Calculated properties

A scandium–scandium defect pair (Sc(Zr)–Sc(Zr)) in monoclinic ZrO2 (charge -1, spin 1/2, about C1 symmetry, nucleus: O with 2 Zr at 2.02 to 2.13 Å and 1 Sc at 2.06 Å, 2.79 Å from the atom with the most spin) was studied in HSE (remark: this charge is never the stable one), where its isotropic part of the ¹⁷O hyperfine tensor equals -4.79 MHz, its ¹⁷O anisotropic hfi parameter (A∥ − a)/2 equals -4.31 MHz, its ¹⁷O NQCC equals 0.55 MHz, its EFG asymmetry parameter η equals 0.22, its spin density integrated over the atom's Voronoi cell equals 0.023 electrons and its atomic s spin population ρs (PAW sphere) equals 0.001 electrons. Within ωB97M-V/C-PCM//B3LYP-D4, the reaction GeH2(GeH3)-GeH3 + H2O (Ge-Ge cleavage, aqueous, Ge cluster model) (microsolvated by 6 additional waters, in pure water, direct adduct-free channel) (remark: this method missed its lab check; in ωB97M-V/SMD it lies below a neighboring minimum, so is no barrier from that side) is found to have a ΔG of TS2 vs. separated reactants (H transfer, 25 °C) of 167.0 kJ mol⁻¹. A C atom (bonded to 6 Ti at 2.03 to 2.16 Å; 4.1 Å from the defect's centre; 2.0 Å into the electrode from the electrode's outer plane) at N on C's site (2.1 Å into the electrode from the electrode's outer plane) in a stack of monoclinic HfO2(001) between Ti3AlC(001) electrodes was studied in PBEsol ΔSCF on r2SCAN geometries (remark: atoms' shifts narrowly missed their lab check; one small model of the interface; the stack's own moments are left out), where its C 1s BE (vs. EF, calibrated to one measured line) equals 282.39 eV, its C 1s XPS chemical shift from the mean line of the electrode interior in the defect-free stack equals 0.05 eV, its initial-state contribution to the C 1s core-level shift relative to the mean line position inside the electrode without the defect equals 0.06 eV and its ΔEB(C 1s), final-state component, with zero at the mean line inside the electrode of the defect-free stack equals -0.01 eV. the reaction Ru(acac)3* → Ru(acac)2* + acac* on Ru(0001) precovered with 5.7 CO per nm² (1.59 nm² cell, acac: acetylacetonate) was studied in rev-vdW-DF2 (remark: this method missed its lab check on clean surfaces' barriers; the path may rise further; only an estimate, as no saddle converged), where its barrier height from the adsorbed reactant to the transition state equals 0.76 eV. Within RPBE on r2SCAN geometries, vacancy-mediated migration of cobalt in Ag (Fm-3m) (occupying the Ag lattice site, associated with a missing Ag atom) (remark: not checked against measurements) is found to have an Em (3D) of 0.65 eV, a highest saddle-point energy for solute jumps, relative to the most stable solute–vacancy pair of 0.65 eV and a binding energy of the solute–vacancy pair (positive values mean binding) of 0.01 eV. Within r2SCAN+rVV10, an antiparallel bilayer of GaSe-type AlSe on GaSe in AbbA BaaB stacking (site letters run upward, cations lowercase and anions uppercase, layers constrained to equal in-plane lattice constants) (remark: not checked against measurements) is found to have a VBM relative to the vacuum level above (at 0.18 of the way from Γ to K) of -5.770 eV, a contribution of layer 1 from the bottom to the valence band maximum of 59 %, a contribution of layer 2 from the bottom to the valence band maximum of 41 %, a M-valley conduction band edge Ec relative to the vacuum level on the upper side of -3.835 eV, a layer 1 character of the conduction-band minimum (bottom layer = 1) of 12 % and a layer 2 character of the conduction-band minimum (bottom layer = 1) of 88 %. the gas-phase protolysis Rh(hfac)(CO)2 + CH3CH(CH3)OH → Rh(CH3CH(CH3)O)(CO)2 + Hhfac (Hhfac: hexafluoroacetylacetone (enol), hfac: hexafluoroacetylacetonate) was studied in ωB97M-V//ωB97X-D3(BJ) (remark: this method missed its lab check on activation energies; the saddle lies below the separated products; a lower saddle may exist), where its H(TS) − H(separated reactants) at 298 K on the singlet (S = 0) surface equals 130.9 kJ mol⁻¹. Within binary-encounter-Bethe (BEB) theory on G0W0 levels//ωB97X-D3(BJ), gaseous Mg(thd) (name: (2,2,6,6-tetramethyl-3,5-heptanedionato)magnesium) (remark: not checked against measurements) is found to have a total electron impact ionisation cross-section at 8 eV of 0.622 Å², a total electron impact ionisation cross-section at 10 eV of 1.53 Å², a total electron impact ionisation cross-section at 12 eV of 2.68 Å², a total electron impact ionisation cross-section at 15 eV of 6.14 Å², a total electron impact ionisation cross-section at 20 eV of 13.9 Å² and a total electron impact ionisation cross-section at 30 eV of 25.1 Å². Within HSE06 ΔSCF on r2SCAN+rVV10 geometries, a surface Hf atom (bonded to 4 O and 2 F, and to O of the adsorbate; 1.0 Å below the adsorbate-free surface's top heavy atom) beside intact adsorbed EtOH on monoclinic HfO2(001) after fluorination, with 7.6 F atoms/nm² in bridge sites (adsorption density 0.95 nm⁻²) (remark: its lab check passed, but had no case like this; one of several forms of this termination; the surface is metastable, as it has a lower form; its calibration, in a metal, may not carry over; less sure for a transition metal in a compound) is found to have an EB(Hf 4f7/2) (adsorbate-free surface E_vac = 0, calibrated to one experimental line) of 22.72 eV. Within HISS, the H-decorated V_O near the interface of HfO2/SiO2/Si(001), model 2 (d = 2.6 Å from interface 1 (upper Si(001)/a-SiO2 interface) into amorphous SiO2) (remark: one site in one model; not checked against measurements) is found to have a passivation energy relative to H2 molecules (negative if exothermic) with the Fermi level at Si midgap of -0.47 eV. Within PBE0-D3(BJ)/SMD//B3LYP-D4, the aqueous cleavage of the Si-O bond of SiF3-OSi(OH)F2 (a cluster model of SiO2) by water (3 further explicit waters, in pure water, associative path) (remark: this method missed its lab check) is found to have a free energy of the product complex with respect to the isolated reactants at 25 °C of -3.8 kJ mol⁻¹. The band of the Si-N stretch of NH2 bonded to Si (mixed with the rock of NH2 bonded to Si; one mode per cell) at the reacting site after the step N-MoCl4* + NH3 → N-MoCl3(NH2)* + HCl (earlier: MoCl5 binds at N-H and loses Cl as HCl; one surface proton had also moved) on β-Si3N4(0001) (NH2: 6.0 nm⁻², NH: 6.0 nm⁻²) (A_cell = 1.5 nm²) was studied in rev-vdW-DF2 (remark: not checked against measurements; the product may have lower forms), where its IR intensity per cell from the dynamic dipole normal to the surface equals 0.1 km/mol. Within HISS, an O vacancy near the interface of amorphous La2O3 on amorphous HfO2 (0.5 Å into the amorphous La2O3 from interface 1, total charge +2, reaction: among the atoms of H in the O vacancy + H on a nearby anion, a step that breaks La-O, La-O, La-O, La-O, La-H, Hf-O, Hf-H and O-H and forms La-H, La-O, La-O, La-O, La-H, La-H, O-H, Hf-O and Hf-H) (remark: one path at one site in one model; may include a change elsewhere in the stack; the reactants have a lower arrangement; not checked against measurements) is found to have a reaction energy of -0.05 eV. bond scission SiHCl3* → SiCl3* + H* on the δ-Ni2Si(100) slab (b < a < c) terminated in Ni and precovered with 22.9 Ni per nm² (lateral cell area: 1.05 nm²) was studied in optB88-vdW//rev-vdW-DF2 (remark: the same calculation in rev-vdW-DF2 missed its lab check on clean surfaces' barriers; an adsorbed state may be short-lived; it may split as it lands; the saddle is mainly another motion than the bond's breaking), where its barrier height from the adsorbed reactant to the transition state equals 0.03 eV. Platinum at an interstitial site in α-Al2O3 (R-3c) (total magnetic moment 1 μB for q = +1 and 0 μB for q = 0) was studied in r²SCAN (remark: this method missed its lab check), where its charge-state transition level (0/+) referenced to the VBM equals 3.16 eV and its charge-state transition level (0/+) under the CBM equals 3.99 eV. Within ωB97X-D3(BJ), the reactant complex of the gas-phase ligand exchange WOF4 + SiH3N(CH3)2 → WO(N(CH3)2)F3 + SiH3F (singlet state) is found to have a r(Si–F) for the bond made in the reaction of 2.80 Å and a Mayer bond order of the Si–F bond formed in the reaction of 0.04. Within binary-encounter-Bethe (BEB) theory on G0W0 levels//ωB97X-D3(BJ), gaseous HfMe2 (name: dimethylhafnium) (remark: not checked against measurements; the spin-orbit correction may lower a closed shell slightly too much) is found to have a total electron impact ionisation cross-section at 50 eV of 13.2 Å², a total electron impact ionisation cross-section at 70 eV of 13.3 Å², a total electron impact ionisation cross-section at 100 eV of 12.4 Å², a total electron impact ionisation cross-section at 200 eV of 9.34 Å², a total electron impact ionisation cross-section at 500 eV of 5.30 Å² and a total electron impact ionisation cross-section at 1000 eV of 3.17 Å². Within PW6B95-D3(BJ)//ωB97X-D3(BJ), WH(O)Cl3 + SiH4 → WH2(O)Cl2 + SiH3Cl (gas-phase ligand exchange) (remark: not checked against measurements) is found to have a ΔH_rxn at 298 K of -11.0 kJ mol⁻¹. Hf on Ga's site next to a vacancy of Ga in beta-Ga2O3 (C2/m) (on the Ga site with 4 O neighbours at a mean 1.84 Å and the Ga site with 4 O neighbours at a mean 1.84 Å, net spin 2 μB at charge +2 and 1 μB at charge +1) was studied in DD-r2SCAN (remark: one charge is never the lowest (negative U); the pair isn't bound at some charges; such values missed their lab check), where its energy released on relaxing charge state +2 from the equilibrium geometry of charge state +1 to its own equals 1.62 eV and its energy released on relaxing charge state +1 from the equilibrium geometry of charge state +2 to its own equals 2.69 eV. gaseous In(CH3O)3 was studied in ωB97X-D3(BJ), where its net dipole moment equals 0.01 D. Within RPBE, Ti diffusion along the Σ11 (332)[1-10] symmetric tilt grain boundary in bcc Mo (remark: the same calculation in r2SCAN missed its lab check) is found to have a ΔE_seg (reference: most stable solute site in bulk Mo, negative = segregation favored) of 0.09 eV. Within HSE06 ΔSCF on r2SCAN+rVV10 geometries, a C atom (in C9H21O3Ti; bonded to 3 H and C; one of 6 alike) of the adsorbed product of the step O-H* + Ti(OiPr)4 → O-Ti(OiPr)3* + iPrOH on amorphous Ta2O5 with 4.7 OH per nm² (coverage 0.79 per nm²) (remark: its lab check passed, but had no case like this; one small patch, and a learned potential made the glass; the surface is metastable, as it has a lower form; the product may have lower forms) is found to have an EB(C 1s) (adsorbate-free surface E_vac = 0, calibrated to one experimental line) of 289.46 eV. an As• defect bonded to one each of Al, Ga and In near the Al2O3/In0.5Ga0.5As(001) (As-terminated) interface (1.0 Å into the In0.5Ga0.5As from interface 2, the lower As-terminated (001) face of In0.5Ga0.5As against Al2O3, total charge 0, reaction: As-H → bare As + H on a nearby anion) was studied in r²SCAN (remark: one path at one site in one model; may include a change elsewhere in the stack; more than one step, with one saddle converged; only H's modes are counted; not checked against measurements), where its ZPE(TS) − ZPE(initial state), H isotope equals -0.082 eV, its forward-barrier shift from zero-point motion with deuterium equals -0.058 eV, its ZPE(transition state) − ZPE(final state) for hydrogen equals -0.174 eV, its ΔE_ZPE,rev (D) equals -0.123 eV, its zero-point energy contribution to ΔE of reaction, with hydrogen equals 0.092 eV and its ΔZPE of reaction for D equals 0.065 eV. Within HSE06 on r2SCAN geometries, an O atom (bonded to 3 In and 1 Ga at 1.89 to 2.54 Å) in amorphous In-Ga-Zn oxide (In:Ga:Zn = 4:1:1) (defect-free, quenched sample 6) (remark: such values missed their lab check; a learned potential made the glass) is found to have an oxygen-17 quadrupolar coupling C_Q of -3.27 MHz.